formula; case; theory; calculated gap of the thin slab with its surface states (before the step) [eV]; highest occupied level of the slab (before the step, relative to vacuum) [eV]; lowest unoccupied level of the slab (before the step, relative to vacuum) [eV]; calculated gap of the thin slab with its surface states (at the transition state) [eV]; calculated gap of the thin slab with its surface states (with the products adsorbed) [eV]
α-cristobalite SiO2(101) at 4.9 OCH3/nm²; etch step (*O)3Si(OCH3) + H2O(g) → (*O)2Si(OCH3)(OH) + *OH (H2O breaking the Si-O back bond), simulation cell of 1.63 nm²; HSE06-D3(BJ)//r²SCAN+rVV10; 6.95; -7.59; -0.64; 6.41; 6.68